{"formula": "otherwise H-passivated Si(111) surface", "case": "reaction AsH3(g) → AsH2* + H* (dissociative adsorption) at two neighbouring top atoms (bare Si and bare Si), 1.15 nm² cell", "xc": "r²SCAN+rVV10", "remark": "this method missed its lab check on barriers; a barrierless path may exist", "activation barrier (from the adsorbed state) [eV]": 0.01, "transition-state energy (relative to the separated reactants) [eV]": -0.72, "reverse barrier [eV]": 2.03}
{"formula": "chlorine-terminated Si(001)-2×1 surface", "case": "reaction H2(g) + Cl* → H* + HCl(g) (exchange with a surface group; the two bonds swap partners) at a surface Ge atom next to Si, 2.36 nm² cell", "xc": "HSE06-D3(BJ)//r²SCAN+rVV10 with a ωB97M-V cluster correction", "remark": "not checked against measurements; other bonds change too", "activation barrier (from the adsorbed state) [eV]": 1.82, "transition-state energy (relative to the separated reactants) [eV]": 1.78, "reverse barrier (from the adsorbed products) [eV]": 1.44}
{"formula": "(101) face of α-cristobalite (SiO₂) bearing 4.9 single silanols (≡Si–OH) per square nanometre", "case": "reaction O-AlBr2* + H → O-AlBr* + HBr (ligand's removal by a hydrogen atom; following O-H* + AlBr3 → O-AlBr2* + HBr; the grafted Al is bonded to one O and one OH of the surface), 1.63 nm² cell", "xc": "HSE06-D3(BJ)//r²SCAN+rVV10", "remark": "not checked against measurements", "activation barrier (from the adsorbed state) [eV]": 0.68, "transition-state energy (relative to the separated reactants) [eV]": 0.67, "reverse barrier (from the adsorbed products) [eV]": 0.09, "overall barrier (largest rise from any state to a later one, desorption included) [eV]": 0.96}
{"formula": "β-Si₃N₄(0001) with NH₂ and NH coverages of 6.0 and 6.0 nm⁻²", "case": "etch step (*N)2(*NH)SiF + HF(g) → (*N)2SiF2···*NH2 (HF adding across the Si-N back bond (to *NH); biaxially strained by -4%), 1.38 nm² cell", "xc": "RPBE//r²SCAN+rVV10", "remark": "r2SCAN+rVV10 missed its lab check on barriers; a lower path may exist", "activation barrier (from the adsorbed state) [eV]": 1.67, "transition-state energy (relative to the separated reactants) [eV]": 1.45, "reverse barrier [eV]": 0.59}